Computed values

compound  symmetry  system  theory  remark  surface energy σ [J/m^2]
La3CSb  Cmcm  (011) surface  r2SCAN  -  0.7
SbAs3Te6  P21/m, No. 11  (1 0 2) surface  r2SCAN+D4  -  0.2
Mo7Nb  Fm-3m, No. 225  (3 3 1) surface  r2SCAN  perhaps lowered by a distortion  2.0
CrZnO4  Cmcm, No. 63  (1 1 1) surface, NSP calculation  r2SCAN+rVV10  -  0.7
AuCs3O  P63/mmc, No. 194  (10-11) surface  r2SCAN  -  0.2
HgCu2GeTe3S  Cm, No. 8  (1 0 -1) surface  r2SCAN+rVV10  -  0.5
C6O2N4F6  P21/c, No. 14  (3 0 -2) surface  r2SCAN+rVV10  -  0.1
OsRb2O5  I4mm, No. 107  (1 0 0) surface  r2SCAN  perhaps lowered by a distortion  0.2
LaRuSi3  I4mm  (100) surface  r2SCAN  -  1.4
Mo4Ru  R-3m  (11-26) surface  r2SCAN  -  3.0
WZrLi2O6  R3, No. 146  (11-26) surface  PBEsol  -  1.3
Cr3Rh7  C2/m  (310) surface  r2SCAN  -  2.4
In5TlS6  P21/m, No. 11  (0 0 1) surface  r2SCAN+rVV10  -  0.4
AgAs3  R-3m, No. 166  (01-18) surface  r2SCAN+rVV10  perhaps lowered by a distortion  0.5
Zr3Y4O12  P1, No. 1  (2 0 -1) surface  r2SCAN  -  1.1
BeGeN2  Pna21  (010) surface  r2SCAN  -  2.1